| Formula | Space group | System | Functional | Substitution energy E_sub [eV] |
|---|---|---|---|---|
| TaNbSi2P2 | P4mm | C_P center (next to 4 Nb, 4 P and 1 Ta), 1 out of 16 | r2SCAN | 3.19 |